Calculated properties

Within r²SCAN+rVV10, amorphous Si oxynitride with 55% N (remark: a learned potential made the glass; this method failed its lab check; its conductivities tend to be low) is found to have a κ<sub>AF</sub>(300 K) of 1.20 W/m-K and a thermal diffusivity κ/(ρc) at room temperature of 0.606 mm²/s. melt-quenched amorphous (SiO<sub>2</sub>)<sub>0.82</sub>(MgO)<sub>0.18</sub> was studied in r²SCAN+rVV10 (remark: a learned potential made the glass; this method failed its lab check; its conductivities tend to be low), where its κ<sub>AF</sub>(300 K) equals 0.954 W/m-K and its thermal diffusivity κ/(ρc) at room temperature equals 0.531 mm²/s. Within r²SCAN+rVV10, melt-quenched amorphous (HfO<sub>2</sub>)<sub>0.675</sub>(La<sub>2</sub>O<sub>3</sub>)<sub>0.325</sub> (remark: a learned potential made the glass; this method failed its lab check; its conductivities tend to be low) is found to have a κ<sub>AF</sub>(300 K) of 0.763 W/m-K and a thermal diffusivity κ/(ρc) at room temperature of 0.333 mm²/s. melt-quenched amorphous (ZrO<sub>2</sub>)<sub>0.742</sub>(Y<sub>2</sub>O<sub>3</sub>)<sub>0.195</sub>(Ta<sub>2</sub>O<sub>5</sub>)<sub>0.063</sub> was studied in r²SCAN+rVV10 (remark: a learned potential made the glass; this method failed its lab check; its conductivities tend to be low), where its κ<sub>AF</sub>(300 K) equals 0.969 W/m-K and its thermal diffusivity κ/(ρc) at room temperature equals 0.393 mm²/s. Within r²SCAN+rVV10, amorphous La55Al40Ta5 oxide (remark: a learned potential made the glass; this method failed its lab check; its conductivities tend to be low) is found to have a κ<sub>AF</sub>(300 K) of 0.760 W/m-K and a thermal diffusivity κ/(ρc) at room temperature of 0.354 mm²/s. Within r²SCAN+rVV10, melt-quenched amorphous As<sub>40</sub>Te<sub>60</sub> (at.%) (remark: a learned potential made the glass; this method failed its lab check; its conductivities tend to be low) is found to have a κ<sub>AF</sub>(300 K) of 0.130 W/m-K and a thermal diffusivity κ/(ρc) at room temperature of 0.106 mm²/s. Within r²SCAN+rVV10, melt-quenched amorphous Si<sub>15</sub>As<sub>6</sub>Se<sub>79</sub> (remark: a learned potential made the glass; this method failed its lab check; its conductivities tend to be low) is found to have a κ<sub>AF</sub>(300 K) of 0.125 W/m-K and a thermal diffusivity κ/(ρc) at room temperature of 0.101 mm²/s. Within r²SCAN+rVV10, melt-quenched amorphous (HfO<sub>2</sub>)<sub>0.93</sub>(Ta<sub>2</sub>O<sub>5</sub>)<sub>0.07</sub> (remark: a learned potential made the glass; this method failed its lab check; its conductivities tend to be low) is found to have a κ<sub>AF</sub>(300 K) of 0.826 W/m-K and a thermal diffusivity κ/(ρc) at room temperature of 0.328 mm²/s. amorphous Ge20P10Se52Te18 was studied in r²SCAN+rVV10 (remark: a learned potential made the glass; this method failed its lab check; its conductivities tend to be low), where its κ<sub>AF</sub>(300 K) equals 0.130 W/m-K and its thermal diffusivity κ/(ρc) at room temperature equals 0.104 mm²/s. melt-quenched amorphous (Ta<sub>2</sub>O<sub>5</sub>)<sub>0.58</sub>(La<sub>2</sub>O<sub>3</sub>)<sub>0.42</sub> was studied in r²SCAN+rVV10 (remark: a learned potential made the glass; this method failed its lab check; its conductivities tend to be low), where its κ<sub>AF</sub>(300 K) equals 0.686 W/m-K and its thermal diffusivity κ/(ρc) at room temperature equals 0.311 mm²/s. Within r²SCAN+rVV10, amorphous Ge34Sb34Se32 (remark: a learned potential made the glass; this method failed its lab check; its conductivities tend to be low) is found to have a κ<sub>AF</sub>(300 K) of 0.179 W/m-K and a thermal diffusivity κ/(ρc) at room temperature of 0.127 mm²/s. Within r²SCAN+rVV10, melt-quenched amorphous (TiO<sub>2</sub>)<sub>0.646</sub>(HfO<sub>2</sub>)<sub>0.312</sub>(Ta<sub>2</sub>O<sub>5</sub>)<sub>0.042</sub> (remark: a learned potential made the glass; this method failed its lab check; its conductivities tend to be low) is found to have a κ<sub>AF</sub>(300 K) of 0.936 W/m-K and a thermal diffusivity κ/(ρc) at room temperature of 0.367 mm²/s. Within r²SCAN+rVV10, melt-quenched amorphous (Ta<sub>2</sub>O<sub>5</sub>)<sub>0.63</sub>(La<sub>2</sub>O<sub>3</sub>)<sub>0.37</sub> (remark: a learned potential made the glass; this method failed its lab check; its conductivities tend to be low) is found to have a κ<sub>AF</sub>(300 K) of 0.671 W/m-K and a thermal diffusivity κ/(ρc) at room temperature of 0.303 mm²/s. Within r²SCAN+rVV10, melt-quenched amorphous (SiO<sub>2</sub>)<sub>0.788</sub>(Y<sub>2</sub>O<sub>3</sub>)<sub>0.145</sub>(Al<sub>2</sub>O<sub>3</sub>)<sub>0.067</sub> (remark: a learned potential made the glass; this method failed its lab check; its conductivities tend to be low) is found to have a κ<sub>AF</sub>(300 K) of 0.803 W/m-K and a thermal diffusivity κ/(ρc) at room temperature of 0.411 mm²/s. amorphous Ta31Ti27Zr27Y15 oxide was studied in r²SCAN+rVV10 (remark: a learned potential made the glass; this method failed its lab check; its conductivities tend to be low), where its κ<sub>AF</sub>(300 K) equals 0.878 W/m-K and its thermal diffusivity κ/(ρc) at room temperature equals 0.359 mm²/s. Within r²SCAN+rVV10, melt-quenched amorphous Si<sub>28</sub>Te<sub>72</sub> (remark: a learned potential made the glass; this method failed its lab check; its conductivities tend to be low) is found to have a κ<sub>AF</sub>(300 K) of 0.109 W/m-K and a thermal diffusivity κ/(ρc) at room temperature of 0.103 mm²/s. Within r²SCAN+rVV10, melt-quenched amorphous (La<sub>2</sub>O<sub>3</sub>)<sub>0.333</sub>(TiO<sub>2</sub>)<sub>0.667</sub> (remark: a learned potential made the glass; this method failed its lab check; its conductivities tend to be low) is found to have a κ<sub>AF</sub>(300 K) of 0.797 W/m-K and a thermal diffusivity κ/(ρc) at room temperature of 0.347 mm²/s. Within r²SCAN+rVV10, melt-quenched amorphous Ga<sub>28</sub>As<sub>36</sub>Se<sub>36</sub> (remark: a learned potential made the glass; this method failed its lab check; its conductivities tend to be low) is found to have a κ<sub>AF</sub>(300 K) of 0.217 W/m-K and a thermal diffusivity κ/(ρc) at room temperature of 0.141 mm²/s. amorphous Si21Se52Te27 was studied in r²SCAN+rVV10 (remark: a learned potential made the glass; this method failed its lab check; its conductivities tend to be low), where its κ<sub>AF</sub>(300 K) equals 0.131 W/m-K and its thermal diffusivity κ/(ρc) at room temperature equals 0.112 mm²/s. Within r²SCAN+rVV10, melt-quenched amorphous (SiO<sub>2</sub>)<sub>0.64</sub>(MgO)<sub>0.36</sub> (remark: a learned potential made the glass; this method failed its lab check; its conductivities tend to be low) is found to have a κ<sub>AF</sub>(300 K) of 0.975 W/m-K and a thermal diffusivity κ/(ρc) at room temperature of 0.483 mm²/s. Within r²SCAN+rVV10, melt-quenched amorphous As<sub>19</sub>Sb<sub>22</sub>Se<sub>59</sub> (remark: a learned potential made the glass; this method failed its lab check; its conductivities tend to be low) is found to have a κ<sub>AF</sub>(300 K) of 0.160 W/m-K and a thermal diffusivity κ/(ρc) at room temperature of 0.120 mm²/s. melt-quenched amorphous Al<sub>0.46</sub>Ba<sub>0.2</sub>Mg<sub>0.19</sub>Si<sub>0.15</sub>O<sub>1.073</sub>N<sub>0.204</sub> was studied in r²SCAN+rVV10 (remark: a learned potential made the glass; this method failed its lab check; its conductivities tend to be low), where its κ<sub>AF</sub>(300 K) equals 0.819 W/m-K and its thermal diffusivity κ/(ρc) at room temperature equals 0.392 mm²/s. melt-quenched amorphous Si<sub>19</sub>B<sub>38</sub>C<sub>43</sub> (at.%, mass density 2.527 g cm⁻³) was studied in r²SCAN+rVV10 (remark: a learned potential made the glass; this method failed its lab check; its conductivities tend to be low), where its κ<sub>AF</sub>(300 K) equals 1.50 W/m-K and its thermal diffusivity κ/(ρc) at room temperature equals 0.686 mm²/s. Within r²SCAN+rVV10, melt-quenched amorphous Si<sub>60</sub>C<sub>13</sub>H<sub>27</sub> (at.%, mass density 1.908 g cm⁻³) (remark: a learned potential made the glass; the alloy has partly unmixed; this method failed its lab check; its conductivities tend to be low) is found to have a κ<sub>AF</sub>(300 K) of 0.517 W/m-K and a thermal diffusivity κ/(ρc) at room temperature of 0.320 mm²/s.